Calculated properties

Q: What does HSE06 give for Sn on Ga's site with added H near the interface of amorphous Al2O3 on amorphous InGaZnO4 (2.5 Å into the amorphous InGaZnO4 from interface 2) (remark: one site in one model; includes a wider rearrangement of the stack; not checked against measurements)?
A: The E_bind (> 0 if bound) relative to interstitial H 4.7 Å into amorphous InGaZnO4, E_F at VBM (a-InGaZnO4) is -0.60 eV, the energy to release H to an interstitial site 4.7 Å into amorphous InGaZnO4, Fermi level at mid-gap of amorphous InGaZnO4 is -0.60 eV and the E_b (positive if bound) vs. interstitial H 4.7 Å into amorphous InGaZnO4, E_F at the conduction band minimum of amorphous InGaZnO4 is -0.60 eV.